M-type lutetium tantalate (space group C2/c, No. 15) was studied in HSE06, where its calculated largest E$_{g}$ near the Fermi energy equals 5.748 eV and its calculated gap between the highest occupied and lowest unoccupied levels equals 5.748 eV.
Ti$_\text{Ta}$ (12-fold site) in Ta$_{3}$B$_{2}$ (space group P4/mbm, No. 127) (on 1 of 18 sublattice sites) was studied in SevenNet-l3i5 (machine-learned potential), where its substitution energy E$_{sub}$ equals -0.21 eV.
NaSrLaF$_{6}$ (space group P3, No. 143) was studied in PBEsol, where its C$_{13}$ equals 48.81 GPa, its C$_{33}$ equals 136.0 GPa, its C$_{44}$ equals 40.29 GPa and its ν (Hill average) equals 0.280.
Ti$_{4}$SiCN (space group Cmc2$_{1}$, No. 36) was studied in vdW-DF3-opt2 (remark: doubtful: it includes the strain energy of another functional's geometry), where its formation enthalpy equals -1.17 eV/atom.
NpSe$_{3}$ (space group P2$_{1}$/m, No. 11) was studied in HSE06+D3(BJ), where its largest on-site spin moment equals 3.095 μB.
Within LDA+U, a Cr$_{2}$Ag$_{2}$SbS$_{6}$(010) slab (space group C2/m, No. 12) (d$_{slab}$ = 16.1 Å) (remark: doubtful: it includes the strain energy of another functional's geometry) is found to have a γ$_{surf}$ of 0.67 J/m^2.
Ti$_\text{Cu}$ in L10 AuCu (space group P4/mmm, No. 123) (on 1 of 16 sublattice sites) was studied in LDA (remark: doubtful: it includes the strain energy of another functional's geometry), where its substitution energy E$_{sub}$ equals -1.07 eV.
Pb$_\text{Al}$ (next to 6 Al, 4 Cu and 4 Rh) in RhCu$_{2}$Al$_{3}$ (space group P4/mmm, No. 123) (on 1 of 12 sublattice sites) was studied in r2SCAN+SOC, where its density of states within about 0.4 eV of the Fermi energy equals 0.337 states/eV per atom.
O substituting for Se in α-GeSe (space group Pnma) (1 in 16) was studied in r2SCAN+rVV10, where its a equals 10.97 Å, its unit cell dimension b equals 3.747 Å, its length of lattice vector c equals 4.565 Å, its average bond length at the dopant site (3 nearest neighbors) equals 1.995 Å and its change in cell volume per atom equals -1.411 %.
The (10-11) surface of MgMn2F6 (space group R-3) (9.2 Å film) was studied in SCAN+rVV10, where its largest on-site spin moment equals 4.604 μB.
a Ta$_{2}$RuFe$_{3}$(10-10) slab (space group P6$_{3}$/mmc, No. 194) (d$_{slab}$ = 8.2 Å) was studied in r²SCAN, where its density of states within about 0.2 eV of the Fermi energy equals 0.897 states/eV per atom, its electron spin polarization in an energy window around E$_{F}$ equals -2.72 % and its largest on-site spin moment equals 3.139 μB.
Within optPBE-vdW, neutral W$_\text{i}$ in VNbW$_{2}$O$_{10}$ (space group P4mm, No. 99) (28-atom simulation cell) is found to have a total spin moment m$_{s}$ of the cell of 2.001 μB and a largest on-site spin moment of 0.832 μB.